Computed values

Compound & Symmetry & System & Theory & Remark & Bulk modulus [GPa] \\
\hline
NbPd$_7$ & #225 & at 3 GPa & DFT (r2SCAN) & - & 218 \\
YCuSi & P63/mmc & - & DFT (r2SCAN) & - & 101 \\
Ir$_2$Ni$_2$Ge$_3$Si & #6 & - & PET-OMat-S (machine-learned potential) & - & 152 \\
Y$_{12}$AlSn$_3$ & #123 & - & MACE-MPA-0 (machine-learned potential) & - & 43 \\
Sc$_4$RuCo$_2$Zn & #166 & - & DFT-PBEsol & - & 122 \\
In$_4$P$_3$Bi & #121 & - & PET-OMAD-S (machine-learned potential) & - & 53 \\
SrSnS$_2$ & #26 & - & PET-OMAD-S (machine-learned potential) & - & 44 \\
GeSiO$_4$ & #65 & - & MACE-MPA-0 (machine-learned potential) & - & 246 \\
ScAu3O6 & P-1 & - & MACE-MPA-0+D3(BJ) (machine-learned potential) & doubtful & 94 \\
NaAlAs & #12 & - & PET-MAD-S 1.6 (machine-learned potential) & - & 40 \\
TiRh$_6$Al$_5$ & #65 & - & PET-OMat-S (machine-learned potential) & - & 188 \\
Y$_4$AlS$_3$ & #139 & - & DFT-PBEsol & - & 83 \\
BaAs & #194 & - & vdW-DF-C09 & - & 40 \\
Li$_3$VS$_3$Te & #160 & - & DFT (r2SCAN) & - & 12 \\
WTaS4 & P-6m2 & - & rev-vdW-DF2 & - & 58 \\
Ta$_4$V & #87 & - & PET-OMat-S (machine-learned potential) & - & 184 \\